First-principles data

[OFR2] Be2ZnCdSe4 (beryllium zinc cadmium selenide) in Pc, No. 7 (remark: doubtful: it includes the strain energy of another functional's geometry): energy of mixing ΔE_mix (reference states: BeZnSe2 and BeCdSe2, both in space group Pna21) = 6.140 meV/atom